Calculated properties

Crystal  Symmetry  Method  Result
MgAu6Al5  Cmmm  r2SCAN meta-GGA  interband part of Im ε(ω) at a photon energy of 3 eV 5.2; interband part of Im ε(ω) at a photon energy of 5 eV 2.8
monoclinic Cr5Mn  No. 12  r2SCAN meta-GGA  electron occupation of the 3d subshell per chromium atom 5.0; centre of gravity of the occupied Cr 3d states with respect to the Fermi energy -2.76 eV; electron occupation of the 3d subshell per manganese atom 5.6; centre of gravity of the occupied Mn 3d states with respect to the Fermi energy -3.57 eV
tetragonal HgGaAlS4  No. 82  r2SCAN meta-GGA  average atomic basin volume of mercury from Bader analysis 24.1 Å^3; average atomic basin volume of gallium from Bader analysis 12.3 Å^3; average atomic basin volume of aluminum from Bader analysis 5.3 Å^3; average atomic basin volume of sulfur from Bader analysis 29.6 Å^3
rhombohedral Ba8RhP3I4  No. 166  r2SCAN+rVV10  formation energy from the elements -1.53 eV/atom